Computed values

compound	symmetry	theory	result
Sn₂Ba₃O₇	I4/mmm	r2SCAN	formation energy per atom -2.55 eV atom⁻¹
Al₄CuAg₃Si₄S₁₆	P4̄	HSE06	V/N 21.8 A^3/atom